First-principles data

| Crystal | Case | Functional | Remark | Result |
|---|---|---|---|---|
| cleavage of TiBr$_4$* into TiBr$_3$* + Br* on an Al$_3$Ti(110) slab terminated by Al and pre-covered by 7.1 CH$_3$ per nm² | A = 1.4 nm² | RPBE//rev-vdW-DF2 | an adsorbed state may be short-lived; the layer has a lower arrangement that the search missed; the search may have missed a lower arrangement of the layer; the layer is metastable; getting through the layer probably has a higher barrier; the reactant is unbound in this method, so this means little | activation energy from the adsorbed reactant 3.48 eV |
| O vacancy in the near-interface region of amorphous Al$_2$O$_3$ on (001)-oriented bixbyite In$_2$O$_3$ | at a depth of 0.0 Å in amorphous Al$_2$O$_3$ from interface 2, with 2 Al and 2 In nearest neighbors | TASK | one site in one model; shallow levels aren't counted; the defect moves or rebonds away from this site; includes a wider rearrangement of the stack; a lower structure may be missing | stable charge state with the Fermi level at the valence band maximum of bixbyite In$_2$O$_3$ 2 e; stable charge state with the Fermi level at the conduction band minimum of bixbyite In$_2$O$_3$ 0.00 e |